Within r2SCAN, KZnSb5O12 (R-3m) is found to have a net moment of 0.00 μB per atom. Mg2SiS4 (I-42m, #121) was studied in r2SCAN, where its net moment equals 0.00 μB per atom.